crystal	space group	case	theory	remark	ΔE_sub [eV]
RuAl₂	I4/mmm	vanadium dopant on an Al site, 1 in 18	WC	doubtful: it includes the strain energy of another functional's geometry	1.50